Calculated properties

| formula | system | method | remark | result |
|---|---|---|---|---|
| S at the Cu/TiN coincidence phase boundary with (111) planes facing each other and N-terminated TiN | A = 0.66 nm² per solute, coincidence lattice of 4:3 surface meshes, azimuthal rotation 30°, TiN strained by -2.4% and -2.4% | r²SCAN | not checked against measurements; an idealized interface, with no sites tried inside the TiN | free-surface segregation energy from a substitutional site in bulk Cu (negative if bound) (solute on the Cu fracture surface) -2.21 eV |
| Ag-doped Σ13 (510)[001] symmetric tilt grain boundary in fcc Cu | 0.98 nm² per solute atom | r²SCAN | not checked against measurements | free-surface segregation energy from a substitutional site in bulk Cu (negative if bound) (solute left where the cleavage finds it) -0.73 eV |
| Bi at the coincidence interface of Cu(111) with N-terminated WC-type TaN(0001) | one solute atom per 0.66 nm², matched at 4:3 surface cells, rotated by 30°, TaN strained by -0.6% and -0.6% | r²SCAN | not checked against measurements; an idealized interface, with no sites tried inside the TaN; the fracture surfaces are metastable | free-surface segregation energy from a substitutional site in bulk Cu (negative if bound) (solute on the Cu fracture surface) -2.78 eV |
| Pd at the coincidence heterointerface of Cu(111) on Si-terminated 3C-SiC(111) | A = 0.72 nm² per solute, coincidence lattice of 13:9 surface meshes, azimuthal rotation 13.9°, SiC strained by -1.4% and -1.4% | r²SCAN | not checked against measurements; an idealized interface, with no sites tried inside the SiC; the conductor would break within itself first; includes a transfer of charge that parted faces wouldn't have | free-surface segregation energy from a substitutional site in bulk Cu (negative if bound) (solute on the SiC fracture surface) -0.46 eV |
| gallium segregated at the Cu(111)∥Ru(0001) coincidence interface | Γ = 1/0.72 atoms/nm², 13:12 interface supercell, twisted by 16.1°, Ru lattice strained -2.7% and -2.7% | r²SCAN | not checked against measurements; an idealized interface, with no sites tried inside the Ru; the conductor would break within itself first | free-surface segregation energy from a substitutional site in bulk Cu (negative if bound) (solute on the Ru fracture surface) -0.18 eV |
| Mn at the coincidence interface of Cu(111) with bcc Ta(110) | one solute atom per 0.78 nm², matched at 14:10 surface cells, rotated by 10.2°, Ta strained by 3.1% and -2.7% | r²SCAN | not checked against measurements; an idealized interface, with no sites tried inside the Ta; the conductor would break within itself first | free-surface segregation energy from a substitutional site in bulk Cu (negative if bound) (solute on the Ta fracture surface) 0.07 eV |